## α-cristobalite SiO2(101) with 4.9 single silanols per nm², surface O atom (bonded to Si, and to Al of the adsorbate; 0.3 Å below the adsorbate-free surface's top heavy atom) beside the adsorbed product of the step O-AlEt2* + NH3 → O-AlEt(NH2)* + C2H6 (earlier: AlEt3 monomer binds at O-H and loses Et as C2H6), coverage 0.61 per nm²
r2SCAN ΔSCF on r2SCAN+rVV10 geometries results
remark: its lab check passed, but had no case like this; the product may have lower forms
O 1s XPS binding energy referred to the vacuum level of the surface before adsorption and calibrated to a single measured peak: 536.67 eV
O 1s binding energy shift relative to the substrate peak: -1.31 eV
O 1s CLS in the initial-state approximation, relative to the substrate peak: -1.20 eV
ΔBE_final(O 1s) vs. substrate peak: -0.11 eV

## hydroxylated monoclinic ZrO₂(-111) surface (4.5 bridging OH/nm²), surface O atom (bonded to Zr, and to Zr of the adsorbate; accepting an H bond from O; 0.3 Å above the adsorbate-free surface's top heavy atom) beside the adsorbed product of the step O-H* + ZrCp(NMe2)3 → O-Zr(C5H5)(NMe2)2* + HNMe2, surface concentration Γ = 0.75 nm⁻²
PBEsol ΔSCF on r2SCAN+rVV10 geometries results
remark: its lab check passed, but had no case like this; the product may have lower forms
O 1s XPS binding energy referred to the vacuum level of the surface before adsorption and calibrated to a single measured peak: 534.38 eV
O 1s binding energy shift relative to the substrate peak: -0.45 eV